Calculated properties

The reaction Mo(CO)6 → MoC6O6* (in which the surface's Si-O bond parts) on SiO₂ (amorphous, dried, strained exposed Si, 1.4 free OH/nm²) (1.45 nm² cell, gas at 10 Pa) was studied in transition-state theory on HSE06-D3(BJ)//r2SCAN+rVV10 (remark: r2SCAN+rVV10 missed its lab check on sticking probabilities; one patch of a glass that a learned potential made; the product can fall back, so it assumes a further step that takes 1 s; the slab has a lower form; with estimated vibrations), where its log10 of the net rate per site in s⁻¹ at 150 °C, for this reaction in the absence of competing ones equals -9.9, its log10 of the net rate per site in s⁻¹ at 250 °C, for this reaction in the absence of competing ones equals -9.0, its log10 of the net rate per site in s⁻¹ at 350 °C, for this reaction in the absence of competing ones equals -9.6 and its log10 of the net rate per site in s⁻¹ at 450 °C, for this reaction in the absence of competing ones equals -10.0.